Computed values

crystal, symmetry, system, functional, work function [eV]
Mo2Ir3B5, Imm2, "(031) surface, ending in B over Mo", DFT (r2SCAN), 4.4
orthorhombic Y3Ir2PdIn2Sn (011) surface, "Amm2, No. 38", "outermost layer Sn, subsurface Ir", DFT (r2SCAN), 4.3
tetragonal Al8Si (100) surface, "I4/mmm, No. 139", "outermost layer 3 Al, subsurface 3 Al", DFT (r2SCAN), 4.1
orthorhombic Ti5Ge (110) surface, "Cmmm, No. 65", "outermost layer Ti, subsurface Ti, Ti, Ti and Ge", DFT (r2SCAN), 3.6
Co3Ga, Fm-3m, "(110) surface, ending in Co3Ga over Co3Ga", DFT (r2SCAN), 4.9
Tm3Al2, P42/mnm, "(100) surface, ending in half a plane of Tm over 2 Al", DFT (r2SCAN), 3.4
Sc2ZrZnN, P4/mmm, "(101) surface, ending in ScZnN over ScZr", DFT (r2SCAN), 3.0
YPt2B, P6222, "(10-10) surface, ending in half a plane of Pt over YB", DFT (r2SCAN), 4.1
tetragonal ScCu2 (101) surface, "I4/mmm, No. 139", "outermost layer Cu, subsurface Cu", DFT (r2SCAN), 4.2
Ca5MgZn2, I4/mcm, "(110) surface, ending in half a plane of Ca2Mg2 over 2 Ca", DFT (r2SCAN), 2.8
tetragonal Mg5Pt4Au (100) surface, "P4/mmm, No. 123", "outermost layer 5 Mg, subsurface Pt4Au", DFT (r2SCAN), 2.8
tetragonal TiNbN2 (110) surface, "P4/mmm, No. 123", "outermost layer TiNbN2, subsurface TiNbN2", DFT (r2SCAN), 2.9